Computed values

With r2SCAN+rVV10 with HSE06 band edges, we obtain for zinc-site lithium in Hg₂ZnTe₃ [Cc, no. 9] a transition level above valence band (0/-1) of 0.01 eV and a transition level below conduction band (0/-1) of 0.65 eV.
With r2SCAN+rVV10 with HSE06 band edges, we obtain for a lithium interstitial in 1T-ZrSe₂ [P-3m1, no. 164] (under the most favorable growth conditions for the defect) a formation energy with Fermi level at valence band top (charge +1) of -0.99 eV and a formation energy with Fermi level at valence band top (charge 0) of -0.04 eV.
With r2SCAN with HSE06 band edges, we obtain for lanthanum on the zinc site in BaLa₂ZnO₅ [I4/mcm, no. 140] (remark: further charges may be stable) a unpaired electrons (charge +1) of 0.00 and a unpaired electrons (charge 0) of 1.
With r2SCAN meta-GGA, we obtain for the (011) surface of Ag2AlF6 [P21/c] (ending in F over AgF, F and AgF2) a surface energy of 0.23 J/m2.
Calculations on the fluorine self-interstitial in alpha-PbO2-type MgF₂ (under the most favorable growth conditions for the defect) with r2SCAN with HSE06 band edges yield a formation energy with Fermi level in mid gap of 1.15 eV.
Calculations on the zirconium self-interstitial in Zr(PO₄)F [C2/c, no. 15] with r2SCAN with HSE06 band edges (remark: further charges may be stable) yield a transition level above valence band (+1/0) of 5.59 eV and a transition level below conduction band (+1/0) of 0.54 eV.
Calculations on the Na₆CoSe₄(11-20) surface [P6₃mc, no. 186] (top layer Na (out of NaSe), then Se (out of NaSe) and Na, from the bulk band edges) with r2SCAN meta-GGA yield an electron affinity of 1.74 eV.
Calculations on interstitial Cr in Si2ON2 [Cmc21] (in the growth that favours it most) with r2SCAN with HSE06 band edges yield a formation energy with Fermi level at valence band top (charge -3) of 21.57 eV and a formation energy with Fermi level at valence band top (charge -4) of 28.58 eV.
Calculations on scandium-site zirconium in Sm₂CoScO₆ [P2₁/c, no. 14] with HSE06 hybrid DFT (remark: further charges may be stable; 4f levels left out) yield a transition level above valence band (+1/0) of 3.33 eV and a transition level below conduction band (+1/0) of 0.97 eV.
With HSE06 hybrid DFT, we obtain for the MgAl₂TeSe₃(001) surface [P1, no. 1] (top layer a half-occupied layer of Al, then Te, from the bulk band edges) an electron affinity of 3.52 eV.
With r2SCAN with HSE06 band edges, we obtain for oxygen-site fluorine in CaBi₂O₄ [C2/c, no. 15] (8f site at (0.1, 0.06, 0.28), most favorable growth conditions for the defect) a formation energy with Fermi level in mid gap of -0.07 eV.
With r2SCAN meta-GGA, we obtain for the (101) surface of CaCu2P2 [I4/mmm] (ending in half a plane of Ca over Cu) a surface energy of 0.92 J/m2.